- LiGd2OsO6 [P2_1/c], 155Gd Mössbauer effect: DFT (r2SCAN) Gd isomer shift relative to the SmPd3 source 0.56 mm/s, Mössbauer quadrupole coupling of gadolinium -6.29 mm/s, EFG V_zz (Gd) -14.3 ×10²¹ V/m²
- RbTlTe5 [Cm]: r2SCAN+rVV10 shifted to the HSE06 gap theoretical absorption threshold measured from the band-gap energy 0.47 eV, optical absorption edge at 10 μm⁻¹ (direct transitions only) 0.99 eV, α_dir(589 nm) 38 per μm, theoretical maximum power conversion efficiency of a 0.5 μm thick solar cell from direct absorption 8.2 %